GaOF (Pmmn), (001) surface
functional: band alignment in G0W0 (on r2SCAN's bands)
G0W0 ionization potential: 9.81 eV
EA (G0W0, most stable surface): 4.05 eV